First-principles data

We ran PET-OMat-S (machine-learned potential) on LuTaC2 (space group R-3m) and found that its lowest q = 0 optical phonon frequency ν_opt (minus sign if imaginary) is 106.2 cm⁻¹.

We ran HSE on Al₃Hf₂Zr (space group Cmmm, No. 65) (with the lattice vectors of Hf₂ZrIn₃) and found that its lowest q = 0 optical phonon frequency ν_opt (minus sign if imaginary) is 108.4 cm⁻¹.

We ran r²SCAN on Al₂GaP₃ (space group Cmc2₁, No. 36) and found that its lowest q = 0 optical phonon frequency ν_opt (minus sign if imaginary) is 86.53 cm⁻¹, its isotropic average of the lattice thermal conductivity tensor at 300 K is 43.92 W/m-K and its orientation-averaged phonon thermal conductivity at 300 K for isotopically pure material is 44.81 W/m-K.

When Al₄GaN₂P₃ (space group I4̄m2, No. 119) (under biaxial strain of -0.8% in the (001) plane) is calculated with SG4, the lowest q = 0 optical phonon frequency ν_opt (minus sign if imaginary) is 79.86 cm⁻¹.